Cd2Sn2Se3Te (space group P4mm); DFT-r2SCAN; crystallographic density Dx 6.464 g/cm3; average distance from each atom to its closest neighbor 2.860 angstrom; cell parameter a 4.218 angstrom; c-axis lattice parameter 11.94 angstrom; mean bond length between the Cd site and its 6 nearest neighbours 2.963 angstrom
ε-cobalt monosilicide, under biaxial strain of -3% in the (110) plane; N12; ΔE vs. the undeformed cell 26.89 meV per atom; mean in-plane stress σ∥ (positive = tensile) -13.51 GPa
RuCo2NiAl2 (space group P3m1, trigonal), at a pressure of 7.5 GPa; DFT (LDA); magnetization M 0.12 Bohr magnetons per atom
Li3Y3AgCuZn (space group P-6, hexagonal); DFT-r2SCAN; density of states N(E) averaged over approximately EF ± 0.2 eV 0.861 states/eV per atom
Ca2GeAs2 (space group Cmc21, orthorhombic); DFT-HSE06; E_f -0.87 eV/atom
Ta5Nb4 (space group I4/mmm, tetragonal); v2-sregTM; density of states N(E) averaged over approximately EF ± 0.2 eV 1.393 states/eV per atom
cubic MoC (space group Fm-3m); MS2; E_f 0.22 eV/atom [measured: MoC (phase not stated): formation enthalpy = -2 kcal/mol, or -0.0434 eV/atom (298 K)]
Hf2MoAs6 (space group C222); DFT-PBEsol; atomic volume 17.0 A^3/atom